Computed values

cubic boron nitride (100) on a tetragonal thulium oxyiodide (001) substrate
functional: r2SCAN+rVV10
work of separation (WoS): 0.25 J/m2
shortest interatomic distance across the interface: 3.20 Å
interfacial dipole shift: 0.29 eV

rhombohedral trinickel diselenide (10-11) on a rhombohedral cuprous ferrite (01-12) substrate
functional: r2SCAN+rVV10
remark: this method failed a lab check: work of separation
work of separation (WoS): 0.81 J/m2

trigonal CaO2H2 (0001) on a rhombohedral barium hexafluoronickelate(IV) (11-20) substrate
functional: r2SCAN+rVV10
work of separation (WoS): 0.37 J/m2
shortest interatomic distance across the interface: 1.72 Å
interfacial dipole shift: -2.08 eV

fluorite-type dysprosium dihydride (111) on a cubic lanthanum tristannide (111) substrate
functional: r2SCAN+rVV10
work of separation (WoS): 1.30 J/m2
shortest interatomic distance across the interface: 2.52 Å
work function difference (DyH2 minus LaSn3): -0.84 eV